Calculations on a nitrogen dopant on an oxygen site in alpha-alumina (R-3c) (charge +2, spin 1/2, about C1 symmetry, nucleus: Al with 5 O at 1.83 to 1.96 Å and 1 N at 2.11 Å, 2.11 Å from the atom with the most spin) with PBEsol on HSE06 geometries yield an aluminum-27 nuclear quadrupole coupling eQV_zz/h of 4.22 MHz and a Voronoi spin population of the atom of 0.005 electrons.
Calculations on a carbon dopant on a nitrogen site in 2H-aluminum nitride (charge +2, spin 1/2, about Cs symmetry, nucleus: Al with 3 N at 1.81 Å and 1 C at 2.00 Å, 2.0 Å from the atom with the most spin) with r²SCAN on HSE06 geometries (remark: this charge is never the stable one; the ground state is unsure) yield an aluminum-27 nuclear quadrupole coupling eQV_zz/h of 17.7 MHz and a Voronoi spin population of the atom of -0.004 electrons.